First-principles data

rutile GeO2 (P42/mnm), Hg on Ge's site, net spin 1 μB at charge +1 and 2 μB at charge 0
functional: DD-r2SCAN
(+1/0) donor level above the valence band: 0.92 eV
(+1/0) donor level below the conduction band: 4.08 eV

luzonite AlGa3As4 (P-43m), hafnium substitutional on gallium, an ordered alloy
functional: G0W0 from r2SCAN + r2SCAN relaxation energies
remark: spin-orbit coupling matters here, and is left out; less sure for a partly filled d or f shell; not converged with the cell's size; not checked against measurements
(+1/0) donor level above the valence band: 1.53 eV